Calculated properties

compound	space group	system	theory	mean distance to the nearest neighbour [Å]	mean distance from the Ag site to its first shell of neighbours [Å]
NiAuAg3In	P-6m2	on the lattice of NiAuCu3In	DFT-r2SCAN	2.520	2.761